Computed values

| Compound | Case | Functional | Remark | log10 of the net rate per site in s⁻¹ at 150 °C, for this reaction in the absence of competing ones | log10 of the net rate per site in s⁻¹ at 250 °C, for this reaction in the absence of competing ones | log10 of the net rate per site in s⁻¹ at 350 °C, for this reaction in the absence of competing ones |
|---|---|---|---|---|---|---|
| model SiOCH: methylated a-SiO2, 2.8 Si-CH3 nm⁻², 1.4 OH nm⁻² | reaction [C4H10O3Si]H* + Ru(EtCp)2 → [C4H10O3Si]Ru(EtCp)* + EtCpH (Ru(EtCp)2 = bis(ethylcyclopentadienyl)ruthenium) at a full inhibitor layer of butyltrihydroxysilane (bound by Si(nBu)(OH)3 → SiC4H11O3* + H*; 2.8 per nm²), cell footprint 1.45 nm², gas pressure set to 10 Pa | transition-state theory on r2SCAN+rVV10 | not checked against measurements; one patch of a glass that a learned potential made; the slab may have a lower form; with estimated vibrations | -20.9 | -16.5 | -13.8 |